DFT results

LaCuSb (P63/mmc) was studied in HSEsol+SOC, where its electronic density of states near the Fermi level (within about 0.2 eV) equals 0.707 states/eV per atom. Rh2ZnGe (P4/mmm) was studied in PBEsol, where its lowest optical-branch frequency at the BZ center (negative for an imaginary mode) equals 99.94 cm⁻¹, its phonon-limited basal-plane resistivity at 300 K equals 14.77 micro-ohm cm, its e-ph resistivity at 300 K (I ∥ c) equals 19.77 micro-ohm cm, its electron-phonon mass enhancement parameter λ equals 0.324 and its electronic MFP λ_e (T = 300 K) equals 11.10 nm. Within r2SCAN-L, TiGe2 (P6222) is found to have an electronic density of states near the Fermi level (within about 0.2 eV) of 0.469 states/eV per atom. Within r2SCAN, CaO is found to have a max. Γ phonon freq. (computed cell) of 401.8 cm⁻¹. Mg3Ga2O6 (R3m) (-1.6% biaxial strain parallel to (0001)) was studied in r2SCAN, where its lattice strain perpendicular to the (0001) planes equals 1.202 %. Ge4As7N (R3) was studied in r2SCAN (remark: without LO-TO splitting), where its ω_max(Γ) equals 487 cm⁻¹. Within PBEsol, BeZnGe2Bi4 (I-4) is found to have a B_0 of 46 GPa. Mg3ZnO2S2 (Pmm2) was studied in HSE06, where its ρ_calc equals 3.564 g/cc, its mean nearest-neighbour distance equals 2.124 Å, its a-axis length equals 3.531 Å, its b lattice parameter equals 4.001 Å, its length of lattice vector c equals 7.729 Å and its mean nearest-neighbor distance d_NN(Mg) equals 2.010 Å. Sc2Ni2Te (P-6m2) (on the lattice of Y2Ni2Te) was studied in HSE06, where its net magnetic moment μ equals 0.21 μ_B/atom. Sn2SeS3 (R-3m) (+1.2% biaxial strain in the (0001) plane) was studied in r2SCAN, where its lowest optical-branch frequency at the BZ center (negative for an imaginary mode) equals 59.45 cm⁻¹. Within PBEsol, InGa2AlP3N (Pmm2) is found to have a cell volume per atom of 18.4 Å^3/atom. ordered W0.75Mo0.25S0.75Se1.25 (P3m1) was studied in r2SCAN+D3(BJ), where its a-axis length equals 3.247 Å, its length of lattice vector c equals 25.64 Å, its ρ_calc equals 8.076 g/cc, its mean nearest-neighbour distance equals 2.467 Å, its shortest Se–neighbor distance in the first coordination shell equals 2.513 Å and its maximum distance from Se to its first-shell neighbors equals 2.525 Å.